Calculated properties

We ran hybrid DFT (HSE06) on HfO2 (polar orthorhombic, No. 29) doped with Y on 3.12% of cation sites and H on 1.56% of anion sites (mechanically free, single Hf31YO63H SQS, monodomain, long axis as 1, polarization as 3, sign of P taken from the fluorite reference) (remark: not checked against measurements) and found that its elastic constant C44 is 97 GPa, its elastic constant C55 is 89 GPa and its elastic constant C66 is 131 GPa. We ran G0W0@ωB97X-D3(BJ)//ωB97X-D3(BJ) on gaseous RuFCl3 (name: trichlorofluororuthenium) (remark: not checked against measurements; a ground state's spin is unsure) and found that its binding energy of occupied level 7 (counted from the highest, with levels of like energy grouped) is 14.5 eV, its binding energy of occupied level 8 (counted from the highest, with levels of like energy grouped) is 16.0 eV, its binding energy of occupied level 9 (counted from the highest, with levels of like energy grouped) is 16.7 eV, its binding energy of occupied level 10 (counted from the highest, with levels of like energy grouped) is 25.6 eV and its binding energy of occupied level 11 (counted from the highest, with levels of like energy grouped) is 36.2 eV.